First-principles data

With r²SCAN+rVV10, we obtain for the SbTe3 (11-22) surface [P-3m1, #164] a specific surface energy of 0.3 J/m².
With r²SCAN+rVV10, we obtain for Cs3BiO [Cm] a total magnetic moment per atom of 0.0 μ_B/atom.
With DFT-HSE06, we obtain for Sr11As6O2 [P-4m2, #115] a computed VBM–CBM gap of 1.5 eV.
With DFT-r2SCAN, we obtain for Ba35PdO36 [Amm2, #38] a shear modulus μ of 28 GPa and a Young modulus of 74 GPa.
With r²SCAN, against HSE06's band edges, we obtain for F on the O site (F_{O}) in Li2PbO2 [C2/c, #15] a donor transition level of the dopant below the conduction-band minimum of 0.84 eV and an ionisation energy of the defect's deepest level with respect to the closer band edge of 0.84 eV.
With DFT-r2SCAN, we obtain for Li2HfO3 [C2/m] a total magnetic moment per atom of 0.0 μ_B/atom.
With band alignment in DD-RSH-CAM (as a correction to r²SCAN), we obtain for the Sr5LaAlHf3Ge2O18 (010) surface [Cm, #8] (against: GaN) (remark: a learned potential puts a cut that couldn't be used 0.20 J/m² lower) a DD-RSH-CAM conduction band offset relative to GaN of 2.57 eV, a VBO relative to GaN (DD-RSH-CAM, positive for a deeper VBM) of 1.53 eV and a minimum carrier injection barrier from GaN (DD-RSH-CAM) of 1.53 eV.
Calculations on the beta-Fe2Mo3O12 (100) surface (slab: large) with the study of adsorption in HSE06 (starting from r²SCAN's structures) yield a ΔE_Cl* (HSE06) of 2.27 eV, a ΔE_F* (HSE06) of 2.64 eV and a HSE06 adsorption energy of Cl relative to that of F of -0.37 eV.
Experiment gives Fe2O3 (γ, spinel with vacant octahedral sites, Fd-3m) a saturation moment per atom of 0.495 μB (per Fe8/3O4 formula unit). With r²SCAN+U, we obtain for Fe2O3 [C2/c, #15] a total magnetic moment per atom of 0.5 μ_B/atom.
Calculations on CsNaSr6Nb16O32 [Pm, #6] (non-spin-polarized) with DFT-r2SCAN yield a ΔH_f of -2.8 eV atom⁻¹.
Calculations on GaAl3P4 [P21/c, #14] with r²SCAN+rVV10 yield a ΔH_f of -0.6 eV atom⁻¹.
With DFT (LDA), we obtain for ZrRhIr2Au2 [C2/m] an average volume per atom of 15 A^3/atom.
With RPBE, we obtain for the Ta2TcB2 (111) surface [Cmmm, #65] a N adsorption energy (RPBE) of -1.37 eV.
With DFT-r2SCAN, we obtain for the MgBe2N2 (01-11) surface [P-3m1, #164] an ionization potential (IP) of 4.1 eV.
As measured, Si3N4 (Fd-3m) has a bulk modulus of 300 GPa (γ (cubic spinel), polycrystal). Calculations on γ-Si3N4 [Fd-3m, #227] with r²SCAN+rVV10 yield a bulk elastic modulus of 325 GPa.
Calculations on CsSi [C2/c, #15] with r²SCAN+rVV10 yield a bulk elastic modulus of 16 GPa.
Calculations on Bi15Te22 [Cm, #8] with r²SCAN+rVV10 yield a density ρ of 6.38 g/cm^3, an energy relative to the most stable decomposition products of 74 meV per atom, an atomization energy per atom of 2.72 eV atom⁻¹ and a DOS at the Fermi level of 0.17 per eV per atom.
Calculations on the La5Al3Ti3O18 (1-10) surface [P-1, #2] with DFT-r2SCAN yield a specific surface energy of 1.3 J/m².
With DFT-r2SCAN, we obtain for Al6SnO11 [C2/m, #12] a density ρ of 4.16 g/cm^3, an energy relative to the most stable decomposition products of 98 meV per atom and an atomization energy per atom of 6.08 eV atom⁻¹.
With DFT-r2SCAN, we obtain for the Y2NiSn6 (130) surface [Cmmm, #65] (non-spin-polarized) an electron work function of 4.3 eV.
Calculations on Ni2VSn [Cmcm, #63] with DFT-r2SCAN yield a density ρ of 7.63 g/cm^3, an atomization energy per atom of 4.36 eV atom⁻¹ and a DOS at the Fermi level of 0.511 per eV per atom.
Calculations on the NaLiO (001) surface [Pnma, #62] with DFT-r2SCAN yield an ionization potential (IP) of 3.0 eV.
Calculations on FeV3N4 [Cm] with DFT-r2SCAN yield a computed VBM–CBM gap of 0.0 eV.
Calculations on Ta2Si [I4/mcm, #140] with DFT-r2SCAN yield a shear modulus μ of 125 GPa and a Young modulus of 317 GPa.